DFT results

DFT-PBEsol predicts that ordered BeSiP1.5As0.5 (C2) (remark: doubtful) has a low-frequency dielectric constant of 11.

r2SCAN+D4 gives strontium metaphosphate (P-31m) a low-frequency dielectric constant of 9.

DFT-PBEsol gives LiScAuAl (F-43m) a low-frequency dielectric constant of 25.

DFT (r2SCAN) gives Li5NBr2 (Immm) (external pressure of 12 GPa) a low-frequency dielectric constant of 6.

DFT-PBEsol predicts that ordered Mg0.25Cd0.5Hg0.25S (I-42m) (remark: doubtful) has a low-frequency dielectric constant of 11.

DFT-PBEsol predicts that mercuric molybdate (C2/c) (+2.4% equibiaxial strain in (100)) has a low-frequency dielectric constant of 12.

DFT-PBEsol predicts that BaLa2ZnO5 (I4/mcm) has a low-frequency dielectric constant of 33. Measurements on BaLa2ZnO5 (I4/mcm) find a static permittivity of 20.3 (ceramic, microwave frequency).

DFT-PBEsol gives Cs2HfCl4Br2 (C2/m) (+3% equibiaxial strain in (100)) a low-frequency dielectric constant of 8.